compound; system; method; remark; (+2/0) charge transition level above the a-InGaZnO4 VBM [eV]
O vacancy with added NH near the interface of amorphous SiO2 on amorphous InGaZnO4; 1.6 Å into the a-SiO2 from interface 1; HISS; "one site in one model; the passivant doesn't stay bonded at the defect; the same calculation in HSE06 missed its lab check"; 0.54